Simulation summary

Task: estimate the r²SCAN + T-matrix and Boltzmann transport result for the point defect N_O in ZnInGaO4 [R3m, rhombohedral] (ordered cell, site: O (nearest neighbors 3 Ga, 1 Zn), charge state: -1, defect conc.: 1e20 cm^-3, carrier scattering excluded) (remark: this method missed its lab check on dopants that give free carriers; the defect's scattering is probably a little low; the real, disordered material conducts heat much less well).
Answer: ⟨τph-def⁻¹⟩ at 1 THz 0.076 ns⁻¹ and ⟨τph-def⁻¹⟩ at 1.5 THz 0.42 ns⁻¹

Q: What does PBEsol (partly with r²SCAN force constants) + T-matrix and Boltzmann transport give for interstitial F in monoclinic HfO2 [P21/c] (charge -1, no free-carrier scattering, 1e20 defects/cm³) (remark: the same calculation in r2SCAN missed its lab check on dopants that give free carriers; the defect's scattering is probably a little low; the host's anharmonic force constants fit less well than usual)?
A: The ⟨τph-def⁻¹⟩ at 1.5 THz is 11 ns⁻¹, the ⟨τph-def⁻¹⟩ at 2 THz is 57 ns⁻¹, the ⟨τph-def⁻¹⟩ at 3 THz is 54 ns⁻¹, the ⟨τph-def⁻¹⟩ at 4 THz is 55 ns⁻¹, the ⟨τph-def⁻¹⟩ at 6 THz is 88 ns⁻¹ and the ⟨τph-def⁻¹⟩ at 8 THz is 91 ns⁻¹.

Task: estimate the r²SCAN + T-matrix and Boltzmann transport result for the point defect Re_C in zinc-blende SiC (1 × 10²⁰ defects per cm³ in the +1 charge state, 2 unpaired spins each, rhenium displaced from the lattice site on relaxation, excluding scattering by free carriers) (remark: this method missed its lab check on dopants that give free carriers; the defect's scattering is probably a little low; leaves out scattering by the defect's spin or reorientation).
Answer: ⟨τph-def⁻¹⟩ at 2 THz 5.3 ns⁻¹, ⟨τph-def⁻¹⟩ at 3 THz 160 ns⁻¹, ⟨τph-def⁻¹⟩ at 4 THz 620 ns⁻¹, ⟨τph-def⁻¹⟩ at 6 THz 85 ns⁻¹, ⟨τph-def⁻¹⟩ at 8 THz 170 ns⁻¹ and ⟨τph-def⁻¹⟩ at 12 THz 150 ns⁻¹

Task: estimate the HSE06 (partly with r²SCAN force constants) + T-matrix and Boltzmann transport result for the point defect Au_i in beta-Si3N4 (charge state +1, free-carrier scattering neglected, defect concentration 1 × 10²⁰ cm⁻³) (remark: the same calculation in r2SCAN missed its lab check on dopants that give free carriers; the defect's scattering is probably a little low; this method makes the pure crystal's conductivity far too high).
Answer: ⟨τph-def⁻¹⟩ at 2 THz 15 ns⁻¹, ⟨τph-def⁻¹⟩ at 3 THz 410 ns⁻¹, ⟨τph-def⁻¹⟩ at 4 THz 37 ns⁻¹, ⟨τph-def⁻¹⟩ at 6 THz 36 ns⁻¹, ⟨τph-def⁻¹⟩ at 8 THz 23 ns⁻¹ and ⟨τph-def⁻¹⟩ at 12 THz 31 ns⁻¹